Simulation summary

formula & symmetry & case & method & density of states N(E) averaged over approximately E$_{F}$ ± 0.4 eV [states/eV per atom] \\
\hline
rock-salt HfC & Fm-3m & neutral H interstitial, 32-atom cell & DFT-LDA & 0.147 \\
211 MAX phase AlZr$_{2}$C & - & S$_{C}$ defect, 1 in every 8 substituted & DFT (PBEsol) & 0.411 \\